At the hybrid DFT (HSE06) level, interstitial Ir (Ir_i) in monoclinic HfO2 (P2_1/c, #14) (charge +2, spin 1/2, about Ci symmetry, nucleus: O with 4 Hf at 2.19 to 2.28 Å, 2.64 Å from the atom with the most spin, mean of 2 alike) shows a principal ¹⁷O hyperfine value (smallest in size) of -37.1 MHz, a principal ¹⁷O hyperfine value (middle in size) of -37.2 MHz, a principal ¹⁷O hyperfine value (largest in size) of -77.2 MHz and a core-polarization part of the isotropic ¹⁷O hyperfine coupling of 10.7 MHz.